Simulation summary

DFT-PBEsol run on RhZnSn in F-43m finished: near-Fermi-level density of states (DOS, window half-width ≈ 0.4 eV) = 0.459 states/eV per atom
HSEsol run on tetragonal iron disilicide finished: near-Fermi-level density of states (DOS, window half-width ≈ 0.4 eV) = 0.268 states/eV per atom
DFT (LDA) run on La3In3Ga in P-1, neutral Ga-site vacancy, 28-site supercell finished: near-Fermi-level density of states (DOS, window half-width ≈ 0.4 eV) = 1.002 states/eV per atom
DFT (r2SCAN) run on tin ditelluride in P63mc, Sb-on-Te substitution (site 1 of 2), 1/16 substitution finished: near-Fermi-level density of states (DOS, window half-width ≈ 0.4 eV) = 0.450 states/eV per atom
DFT (r2SCAN) run on Ti7MoCN3 in Cm finished: near-Fermi-level density of states (DOS, window half-width ≈ 0.4 eV) = 0.460 states/eV per atom
DFT (r2SCAN) run on Ca2Pt5P2 in P4/mmm, Y substituting for Ca (16-fold site), 1 in 8 finished: near-Fermi-level density of states (DOS, window half-width ≈ 0.4 eV) = 0.289 states/eV per atom
DFT-PBEsol run on Cr6GaGe in Pm-3, Sn-on-Ga substitution, 1/4 substitution finished: near-Fermi-level density of states (DOS, window half-width ≈ 0.4 eV) = 0.730 states/eV per atom
DFT (r2SCAN) run on Mg2Ir5GaB2 in P4/mbm, In-on-Ga substitution, 1/4 substitution (remark: doubtful) finished: near-Fermi-level density of states (DOS, window half-width ≈ 0.4 eV) = 0.270 states/eV per atom
optB88-vdW run on ScPt2 in Fddd finished: near-Fermi-level density of states (DOS, window half-width ≈ 0.4 eV) = 0.349 states/eV per atom
optPBE-vdW run on Pd3Si in I-4, Ag-on-Pd substitution (14-fold site), doped with 4.17% silver finished: near-Fermi-level density of states (DOS, window half-width ≈ 0.4 eV) = 0.421 states/eV per atom
optB88-vdW run on Ti4Pd4Zn in I4/mmm, neutral Ti-site vacancy, 27-site supercell finished: near-Fermi-level density of states (DOS, window half-width ≈ 0.4 eV) = 0.970 states/eV per atom
hybrid DFT (HSE06) run on MoCrC2 in P-3m1, neutral C vacancy (site 1 of 2), 32-atom cell finished: near-Fermi-level density of states (DOS, window half-width ≈ 0.4 eV) = 0.358 states/eV per atom
hybrid DFT (HSE06) run on MoCr4Pt in F-43m, neutral H interstitial, 24-atom cell finished: near-Fermi-level density of states (DOS, window half-width ≈ 0.4 eV) = 0.671 states/eV per atom
WC run on V2ZnN in P63/mmc, neutral vanadium-site vacancy, 32-site supercell finished: near-Fermi-level density of states (DOS, window half-width ≈ 0.4 eV) = 0.661 states/eV per atom
DFT-PBEsol run on Sr2CuNi3Sb4 in P-4m2 finished: near-Fermi-level density of states (DOS, window half-width ≈ 0.4 eV) = 0.490 states/eV per atom
DFT (r2SCAN) run on TiPt4Pd3Si8 in Pm, Ga substituting for Pt (site 3 of 4), 1 in 8 finished: near-Fermi-level density of states (DOS, window half-width ≈ 0.4 eV) = 0.343 states/eV per atom
DFT-PBEsol run on Ca6Pd5Ag in Cmmm finished: near-Fermi-level density of states (DOS, window half-width ≈ 0.4 eV) = 0.344 states/eV per atom, isotropic shear modulus μ (Hill approximation) = 24.04 GPa, Hill-averaged Young's modulus = 63.59 GPa, Poisson's ratio (Hill) = 0.322, isotropic aggregate VP = 4.010 km/s, speed of sound (shear waves, polycrystal) = 2.053 km/s
r2SCAN+SOC run on ZrNiCuAl in P-6m2, Hf-on-Zr substitution (8-fold site), 1/8 substitution finished: near-Fermi-level density of states (DOS, window half-width ≈ 0.4 eV) = 0.518 states/eV per atom
DFT (r2SCAN) run on Ta9V3Nb2 in P1 finished: near-Fermi-level density of states (DOS, window half-width ≈ 0.4 eV) = 1.384 states/eV per atom, Ta6Nb–V6Nb mixing energy (R-3 endmembers as reference) = 29.62 meV atom⁻¹
hybrid DFT (HSE06) run on FeCo9 in P-6m2 finished: near-Fermi-level density of states (DOS, window half-width ≈ 0.4 eV) = 0.451 states/eV per atom, electron spin polarization in an energy window around EF = -52.07 %, maximum site-projected spin moment = 3.103 μB
WC run on Y5Ge3O in P63/mcm finished: near-Fermi-level density of states (DOS, window half-width ≈ 0.4 eV) = 0.410 states/eV per atom
hybrid DFT (HSE06) run on Ni2SnSb in P-6m2 finished: near-Fermi-level density of states (DOS, window half-width ≈ 0.4 eV) = 0.374 states/eV per atom
hybrid DFT (HSE06) run on HfTa2SiGe in Pmc21 finished: near-Fermi-level density of states (DOS, window half-width ≈ 0.4 eV) = 0.226 states/eV per atom, HfTa2Si2–HfTa2Ge2 mixing energy (P4/mbm endmembers as reference) = 1.370 meV atom⁻¹
DFT-PBEsol run on A15 Ta3Sn finished: near-Fermi-level density of states (DOS, window half-width ≈ 0.4 eV) = 1.005 states/eV per atom